Computed values

FePt3 (space group No. 123)
functional: r2SCAN
calculated electronic band gap: 0.00 eV

MnFe3B4 (space group C2/m)
functional: PBEsol+DMFT
calculated electronic band gap: 0.00 eV

La2AgAs2O (space group No. 12), [001] axis strained uniaxially by +0.8%
functional: HSE06
calculated electronic band gap: 0.47 eV

Li2HgSiS2Se2 (space group Ama2)
functional: PBE0
calculated electronic band gap: 3.00 eV

Pb6ZnSTe6 (space group R3m)
functional: PBEsol
remark: doubtful: the gap is so narrow that the bands may be crossed or inverted
calculated electronic band gap: 0.13 eV

Zr3Co2Ga3 (space group P-62m)
functional: HSE06
calculated electronic band gap: 0.00 eV

BaAl2Hf2O8 (space group No. 147), lattice fixed to that of BaAl2Ti2O8
functional: GW (G0W0 from PBEsol)
calculated electronic band gap: 6.10 eV

BaLa2CdS5 (space group No. 140), lattice fixed to that of BaLa2ZnS5
functional: HSE06
calculated electronic band gap: 1.99 eV

TiNbZn4 (space group No. 216), (001) biaxial strain, ε_∥ = -4.5%, ε_⊥ = 0
functional: PBEsol
calculated electronic band gap: 0.00 eV

CaSc2O4 (space group No. 62), +1.8% [100]/[010] shear strain
functional: MN12-SX
calculated electronic band gap: 5.47 eV

C6H2B2Cl2Se4 (space group No. 2)
functional: rVV10
calculated electronic band gap: 2.64 eV

TlSnSbBr6 (space group No. 149), (0001) biaxial strain, ε_∥ = -3.6%, ε_⊥ = 0
functional: HSE06
calculated electronic band gap: 2.39 eV